{"formula": "MgSnAt4", "sg": "C2/m, monoclinic", "case": "sheet, 1 ML", "xc": "r2SCAN+rVV10", "IP [eV]": 5.38}
{"formula": "CdHgSeTe", "sg": "Pmc21", "case": "(010) surface, 7.7 Å film", "xc": "LDA", "IP [eV]": 5.22}